Computed values

We ran PET-OMat-S (machine-learned potential) on La2PdN2 (I4/mmm, No. 139) and found that its GH is 50.76 GPa, its E_Hill is 130.3 GPa, its stiffness matrix element C11 is 173.8 GPa, its stiffness matrix element C12 is 69.57 GPa, its stiffness matrix element C13 is 38.11 GPa and its stiffness matrix element C33 is 269.7 GPa.
We ran SevenNet-0 (machine-learned potential) on TiNb5Co16Al2 (Fmmm, No. 69) and found that its GH is 54.20 GPa, its E_Hill is 149.0 GPa, its maximum phonon frequency at Γ (simulation cell) is 311.8 cm^-1, its ΔH_mix relative to Ti3Co8Al (Pmmm) and Nb3Co8Al (Pmmm) is 1.670 meV atom⁻¹, its Poisson's ratio (Hill) is 0.374 and its polycrystalline longitudinal elastic wave velocity vl is 5.655 km s⁻¹.